Computed values

Within rev-vdW-DF2, the reaction C2H6* → C2H5* + H* on Si-terminated ZrSi2(021) (axes c < a < b) (remark: this method missed its lab check; the barrier may be too low, as DFT didn't follow the whole path) is found to have a transition-state energy relative to the adsorbed reactant of 1.20 eV and an E_TS − E(gas-phase reactant) of 1.00 eV.

the surface reaction cyclo[C(CH2CH3)CH2CH2CH2CHCH](ads) → cyclo[C(CH2CH3)CH2CH2CHCHCH](ads) + H(ads) on Mo(111) was studied in rev-vdW-DF2 (remark: this method missed its lab check), where its transition-state energy relative to the adsorbed reactant equals 0.23 eV.

Within RPBE//rev-vdW-DF2, the loss of one Cl atom from adsorbed AlCl4 to the Al/Rh-terminated RhAl(110) surface, leaving AlCl3* and Cl* is found to have a transition-state energy relative to the adsorbed reactant of 0.60 eV.

scission of CH3O* into HCHO* and H* on γ-TiAl(110) terminated by Al was studied in RPBE//rev-vdW-DF2, where its transition-state energy relative to the adsorbed reactant equals 1.69 eV.

Within rev-vdW-DF2, the reaction SiF4* → SiF3* + F* on Ru(0001) (remark: this method missed its lab check; DFT didn't follow the whole path) is found to have a transition-state energy relative to the adsorbed reactant of 0.63 eV and an E_TS − E(gas-phase reactant) of 0.42 eV.

Within RPBE//rev-vdW-DF2, the elementary step CHCCHCHCHC* → CCHCHCHC* + CH* on the Ru/Si-terminated (110) surface of RuSi in the CsCl structure type (remark: the barrier may be too low, as DFT didn't follow the whole path) is found to have a transition-state energy relative to the adsorbed reactant of 1.70 eV.

Within rev-vdW-DF2, the reaction MoHCp2* → MoCp2* + H* on Mo/Si-terminated tetragonal MoSi2(110) (remark: this method missed its lab check) is found to have a transition-state energy relative to the adsorbed reactant of 0.57 eV.

the reaction Ir(acac)3* → Ir(CH3C(O)CC(CH3)O)(acac)2* + H* on Ir(111) precovered with 15.5 Si per nm² (1.61 nm² cell, acac: acetylacetonate) was studied in RPBE//rev-vdW-DF2 (remark: the reactant is unbound in this method, so this means little), where its transition-state energy relative to the adsorbed reactant equals 2.72 eV.

the reaction Ti(CH3C(CH3)O)* → Ti* + CH3C(CH3)O* on Si-terminated C54-TiSi2(111) was studied in optB88-vdW//rev-vdW-DF2 (remark: the same calculation in rev-vdW-DF2 missed its lab check; the barrier may be too low, as DFT didn't follow the whole path), where its transition-state energy relative to the adsorbed reactant equals 1.50 eV.

Within rev-vdW-DF2, decomposition of adsorbed Ti(HF)NF3 to adsorbed TiNF3 and adsorbed HF on N/Ti-terminated TiN(100) (remark: this method missed its lab check; freeing the products takes more than this barrier; a reactant or product has no intact minimum) is found to have a transition-state energy relative to the adsorbed reactant of 0.37 eV.

Within rev-vdW-DF2, the reaction Cu(cod)* → Cu(cyclo[CH2CH2CHCHCH2CHCHCH])* + H* on Al-terminated θ-CuAl2(001) (cod: 1,5-cyclooctadiene) (remark: this method missed its lab check; the barrier may be too low, as DFT didn't follow the whole path) is found to have a transition-state energy relative to the adsorbed reactant of 1.26 eV.

Within rev-vdW-DF2, the reaction RhO(EtCp)* → RhO* + (EtCp)* on Rh(211) (remark: this method missed its lab check; a bond is so stretched that an adsorbate may be little more than its pieces; the saddle has no imaginary mode on a rigid slab; the barrier may be far too high, as the path may not begin at the reactant's lowest pose) is found to have a transition-state energy relative to the adsorbed reactant of 0.31 eV.